ordered Ba0.75Sr0.25I2 (#139); r2SCAN+rVV10; average Bader volume of Ba: 29.2 Å^3; average Bader volume of Sr: 21.6 Å^3; average Bader volume of I: 51.7 Å^3
Y2BiFeO7 (#74); r2SCAN+U; average Bader volume of Y: 12.5 Å^3; average Bader volume of Bi: 12.6 Å^3; average Bader volume of Fe: 7.9 Å^3; average Bader volume of O: 13.6 Å^3
Mn2Co (#139); r²SCAN; average Bader volume of Mn: 12.1 Å^3; average Bader volume of Co: 13.4 Å^3
Ca2CuFeO3Se (P4/nmm); r²SCAN; average Bader volume of Ca: 12.2 Å^3; average Bader volume of Cu: 13.0 Å^3; average Bader volume of Fe: 7.9 Å^3; average Bader volume of O: 13.8 Å^3; average Bader volume of Se: 25.9 Å^3
Ti2PdAu2 (C2/m); r²SCAN; average Bader volume of Ti: 10.5 Å^3; average Bader volume of Pd: 18.2 Å^3; average Bader volume of Au: 21.5 Å^3
Li2CdCl4 (#74); r²SCAN; average Bader volume of Li: 3.8 Å^3; average Bader volume of Cd: 15.7 Å^3; average Bader volume of Cl: 31.8 Å^3
Ni2ZnP (#62); r²SCAN; average Bader volume of Ni: 11.2 Å^3; average Bader volume of Zn: 11.6 Å^3; average Bader volume of P: 13.7 Å^3
Cm(CO3)F (#189); r²SCAN; Bader basin volume averaged over Cm sites: 16.1 Å^3; average Bader volume of C: 3.0 Å^3; average Bader volume of O: 13.1 Å^3; average Bader volume of F: 11.9 Å^3
Sn (#194); r²SCAN; average Bader volume of Sn: 27.1 Å^3
Ce7TcBr12 (R-3); r2SCAN+U; average Bader volume of Ce: 23.7 Å^3; average Bader volume of Tc: 33.9 Å^3; average Bader volume of Br: 42.5 Å^3
HfTa2Si (#63); r²SCAN; average Bader volume of Hf: 15.1 Å^3; average Bader volume of Ta: 18.8 Å^3; average Bader volume of Si: 18.8 Å^3
C11H20N2O4 (#2); r2SCAN+rVV10; average Bader volume of C: 6.8 Å^3; average Bader volume of H: 5.8 Å^3; average Bader volume of O: 14.3 Å^3; average Bader volume of N: 10.0 Å^3
ZrNi4Al8 (I4/mmm); r²SCAN; average Bader volume of Zr: 15.4 Å^3; average Bader volume of Ni: 20.8 Å^3; average Bader volume of Al: 10.0 Å^3
AlPO4 (#5); r²SCAN; average Bader volume of Al: 3.5 Å^3; average Bader volume of P: 2.7 Å^3; average Bader volume of O: 18.9 Å^3
Mg2NiIrAs2 (#72); r²SCAN; average Bader volume of Mg: 6.0 Å^3; average Bader volume of Ni: 12.9 Å^3; average Bader volume of Ir: 21.2 Å^3; average Bader volume of As: 25.8 Å^3
RbMo(SO4)2 (#147); r2SCAN+U; average Bader volume of Rb: 26.6 Å^3; average Bader volume of Mo: 12.6 Å^3; average Bader volume of S: 3.5 Å^3; average Bader volume of O: 15.8 Å^3